Simulation summary

Calculations on ordered Sn₂Si₂H₃Cl₅ (#2) with rVV10 (remark: doubtful) yield a hole conductivity effective mass (directional harmonic mean) of 4.842 m₀. With DFT (PBEsol), we obtain for PbGeS₂O₈ (#166) a hole conductivity effective mass (directional harmonic mean) of 1.683 m₀. Calculations on ordered Si₀.₈Ge₀.₂S₀.₂Se₁.₈ (#8) with AK13 yield a hole conductivity effective mass (directional harmonic mean) of 0.568 m₀. With LAK, we obtain for Ba₄SbAsBr₂ (#119) a hole conductivity effective mass (directional harmonic mean) of 0.500 m₀. With rSCAN, we obtain for Mg₂YSbO₆ (#146) (using the Mg₂YBiO₆ cell parameters) (remark: doubtful) a hole conductivity effective mass (directional harmonic mean) of 3.590 m₀. Calculations on Ba3ZrTi2O9 (P-3m1) with AM05 yield a hole conductivity effective mass (directional harmonic mean) of 1.135 m₀. Calculations on SiS₂ (#140) with rev-vdW-DF2 yield a hole conductivity effective mass (directional harmonic mean) of 1.755 m₀. With r2SCAN meta-GGA, we obtain for ordered Sr₀.₇₅Ca₀.₂₅O₃ (#5) (shear strain of +3.6% between the [010] and [001] directions) a hole conductivity effective mass (directional harmonic mean) of 2.249 m₀, a strain energy of 1.020 meV/atom and a σ_shear of 0.656 GPa. Calculations on B₂PAs (#122) (+1.6% [001] uniaxial strain, lateral dimensions fixed) with r²SCAN+rVV10 yield a hole conductivity effective mass (directional harmonic mean) of 0.248 m₀, a strain energy of 3.145 meV/atom and a σ (uniaxial, tension positive) of 5.134 GPa. Calculations on ordered Ga₀.₂Al₀.₈As₀.₈Sb₀.₂ (#119) with r2SCAN meta-GGA yield a hole conductivity effective mass (directional harmonic mean) of 0.236 m₀, a G_Hill of 41.92 GPa, a Hill-averaged Young's modulus of 104.9 GPa, a c11 of 134.5 GPa and a c12 of 25.70 GPa. Calculations on C4H16Cl6N2Pt (Immm) (at 2 GPa) with rVV10 (remark: doubtful) yield a hole conductivity effective mass (directional harmonic mean) of 3.988 m₀. Calculations on SrHfO₃ (#63) (under uniaxial strain of +1% in the [100] direction) with r2SCAN meta-GGA yield a hole conductivity effective mass (directional harmonic mean) of 2.410 m₀, a strain energy of 0.436 meV/atom and a σ (uniaxial, tension positive) of 0.800 GPa. With BLYP+D3(BJ), we obtain for C₁₆H₄₈Ge₄Al₂P₂ (#2) (remark: doubtful) a hole conductivity effective mass (directional harmonic mean) of 3.785 m₀. Calculations on Sc₄Al₃N₇ (#160) with DFT (PBEsol) (remark: doubtful: the gap is so narrow that the bands may be inverted) yield a hole conductivity effective mass (directional harmonic mean) of 0.445 m₀. With DFT-LDA, we obtain for CaGa₂Te₄ (#111) (remark: doubtful) a hole conductivity effective mass (directional harmonic mean) of 0.896 m₀. Calculations on Cd₂Zn₅S₇ (#160) with DFT (PBEsol) yield a hole conductivity effective mass (directional harmonic mean) of 0.438 m₀. Calculations on AgBC₄N₄ (#215) (under uniaxial strain of +0.8% in the [001] direction) with r2SCAN meta-GGA (remark: doubtful) yield a hole conductivity effective mass (directional harmonic mean) of 4.513 m₀. Calculations on Cs2Rb2HgSb2 (R-3m) (+2% biaxial strain in the (0001) plane) with DFT (PBEsol) yield a hole conductivity effective mass (directional harmonic mean) of 1.124 m₀, a strain energy of 2.647 meV/atom and an average in-plane stress (tensile positive) of 0.416 GPa. With r2SCAN meta-GGA, we obtain for wurtzite LiBr (#186) a hole conductivity effective mass (directional harmonic mean) of 1.160 m₀. Calculations on C6H4BCl3N2Se (C2/m) with rVV10 (remark: doubtful) yield a hole conductivity effective mass (directional harmonic mean) of 2.356 m₀. With DFT (PBEsol), we obtain for MgZn₅Te₆ (#156) a hole conductivity effective mass (directional harmonic mean) of 0.253 m₀. With GAM, we obtain for MgGeTl₂In₂O₈ (#8) a hole conductivity effective mass (directional harmonic mean) of 1.195 m₀. With r²SCAN+D3(BJ), we obtain for ordered In₂S₂Te₀.₅Se₀.₅ (#8) (remark: doubtful) a hole conductivity effective mass (directional harmonic mean) of 0.351 m₀. With DFT (PBEsol), we obtain for wolframite-type GaTaO₄ ((010) in-plane biaxial strain of +1%) (remark: doubtful) a hole conductivity effective mass (directional harmonic mean) of 3.367 m₀.